DFT results

formula & space group & case & method & remark & result \\
\hline
monoclinic Mg2CdZnSe4 & No. 6 & - & revPBE & - & harmonic mean of the directional hole effective masses 0.422 m₀ \\
AlN & - & -2.4% equibiaxial strain in (10-10), other strain components zero & r2SCAN+D3(BJ) & - & harmonic mean of the directional hole effective masses 0.703 m₀; E_strained − E_unstrained 19.55 meV atom⁻¹; average in-plane stress (σxx + σyy)/2 (tensile > 0) -13.24 GPa \\
Bi2Te2Se & - & 2D slab & WC & - & harmonic mean of the directional hole effective masses 0.325 m₀ \\
Zn2Cl3Br & P3m1 & - & PBE+D4 & - & harmonic mean of the directional hole effective masses 0.816 m₀ \\
tetragonal PbAl2TiO6 & No. 123 & - & PBEsol & doubtful & harmonic mean of the directional hole effective masses 2.164 m₀ \\
monoclinic Ge4Se3S & No. 7 & - & LDA & - & harmonic mean of the directional hole effective masses 0.429 m₀; energy relative to the ordered Pm structure -0.054 meV atom⁻¹ \\
HfTiZr2O8 & Immm & on the lattice of HfTiGe2O8 & r2SCAN & - & harmonic mean of the directional hole effective masses 1.831 m₀ \\
orthorhombic tridymite (SiO2) & No. 20 & - & PBEsol & doubtful & harmonic mean of the directional hole effective masses 2.384 m₀ \\